DFT results

WPt14Cu [No. 123] by r²SCAN => mean Bader effective charge QB of W 1.49 e, mean Bader effective charge QB of Pt -0.14 e, mean Bader effective charge QB of Cu 0.50 e
half-Heusler LiAlGe by r²SCAN => mean Bader effective charge QB of Li 0.86 e, mean Bader effective charge QB of Al 1.69 e, mean Bader effective charge QB of Ge -2.55 e
Sr2CaAlGe2 [Ibam] by r²SCAN => mean Bader effective charge QB of Sr 1.25 e, mean Bader effective charge QB of Ca 1.26 e, mean Bader effective charge QB of Al 1.18 e, mean Bader effective charge QB of Ge -2.47 e
W5NiIr4 [No. 123] by r²SCAN => mean Bader effective charge QB of W 0.82 e, mean Bader effective charge QB of Ni -0.49 e, mean Bader effective charge QB of Ir -0.90 e
CaSiB [No. 187] by r²SCAN => mean Bader effective charge QB of Ca 1.30 e, mean Bader effective charge QB of Si 0.81 e, mean Bader effective charge QB of B -2.11 e
Cu2Mn3Cr(PO4)6 [No. 1] by r2SCAN+U => mean Bader effective charge QB of Cu 1.39 e, mean Bader effective charge QB of Mn 2.09 e, mean Bader effective charge QB of Cr 2.02 e, mean Bader effective charge QB of P 3.90 e, mean Bader effective charge QB of O -1.44 e
Ca3AlN [Pm-3m] by r²SCAN => mean Bader effective charge QB of Ca 1.34 e, mean Bader effective charge QB of Al -1.97 e, mean Bader effective charge QB of N -2.05 e
MgPt3Ga3 [R-3] by r²SCAN => mean Bader effective charge QB of Mg 1.63 e, mean Bader effective charge QB of Pt -1.17 e, mean Bader effective charge QB of Ga 0.62 e
C2H3ClOS [No. 62] by r2SCAN+rVV10 => mean Bader effective charge QB of C 0.44 e, mean Bader effective charge QB of H 0.09 e, mean Bader effective charge QB of O -1.18 e, mean Bader effective charge QB of S 0.26 e, mean Bader effective charge QB of Cl -0.24 e
RaVS3 [No. 36] by r²SCAN => mean Bader effective charge QB of Ra 1.59 e, mean Bader effective charge QB of V 1.57 e, mean Bader effective charge QB of S -1.05 e
FeAgZn2 [R-3m] by r²SCAN => mean Bader effective charge QB of Fe 0.08 e, mean Bader effective charge QB of Ag -0.18 e, mean Bader effective charge QB of Zn 0.05 e
CoTi3S6 [No. 163] by r²SCAN => mean Bader effective charge QB of Co 0.80 e, mean Bader effective charge QB of Ti 1.78 e, mean Bader effective charge QB of S -1.02 e
AmO2 [Fm-3m] by r²SCAN => mean Bader effective charge QB of Am 2.35 e, mean Bader effective charge QB of O -1.17 e
Nb4AgAu5 [P4/mmm] by r²SCAN => mean Bader effective charge QB of Nb 1.04 e, mean Bader effective charge QB of Ag 0.12 e, mean Bader effective charge QB of Au -0.86 e
Ta3NiC [Cmcm] by r²SCAN => mean Bader effective charge QB of Ta 1.19 e, mean Bader effective charge QB of Ni -1.47 e, mean Bader effective charge QB of C -2.10 e
Zr2V3Ni [No. 194] by r²SCAN => mean Bader effective charge QB of Zr 1.16 e, mean Bader effective charge QB of V -0.22 e, mean Bader effective charge QB of Ni -1.67 e